Compound, Symmetry, System, Theory, Remark, Defect formation energy [eV]
TiNbSi2As2, P4mm, "neutral vacancy on the arsenic sublattice (V_As) (next to 4 As, 4 Nb and 1 Ti), 24-atom cell, from the pure elements", HSE06, doubtful: it includes the strain energy of another functional's geometry, 3.26